Computed values

## amorphous SiOₓ with x = 1.5 (modelled as Si44O66), reaction Si-Si + HCl → Si-Cl + H-Si of one molecule with one Si-Si bond, at one 2.33 Å bond picked as typical, with the attacked Si bonded to 3 O and 1 Si, and the leaving Si to 1 O and 3 Si at angles of 104°, 108° and 114° to the bond
transition-state theory on r2SCAN+rVV10 results
remark: not checked against measurements; the glass is a bond-switching model; other bonds change too; no tunnelling or back reaction
base-10 logarithm of the ZPE-inclusive rate prefactor in s⁻¹ at 25 °C: 12.3
intrinsic rate constant at 400 °C with the molecule in place at the bond (log10 of the value in s⁻¹): -1.3
log10(r/s⁻¹) for the per-bond rate r at 400 °C and an equilibrium gas pressure of 1 bar: -6.3
base-10 logarithm of the ZPE-inclusive rate prefactor in s⁻¹ at 400 °C: 11.9
intrinsic rate constant at 900 °C with the molecule in place at the bond (log10 of the value in s⁻¹): 4.1
log10(r/s⁻¹) for the per-bond rate r at 900 °C and an equilibrium gas pressure of 1 bar: -1.2